Calculated properties

HSE06 run on intermetallic SrPtAl₂ [R3m] finished: calculated Eg = 0.00 eV
r2SCAN run on ordered Ga₀.₂₅Al₀.₇₅P₀.₇₅Sb₀.₂₅ [Cm], -1% uniaxial deformation along [010] finished: average volume per atom = 22.4 Å^3/atom